formula, symmetry, theory, remark, enthalpy of mixing ΔH_mix from the Pmn21 end members TiVO4 and TiHfO4 [meV atom⁻¹]
Ti2HfVO8, Pm, revTPSS, doubtful: it includes the strain energy of another functional's geometry, 4.165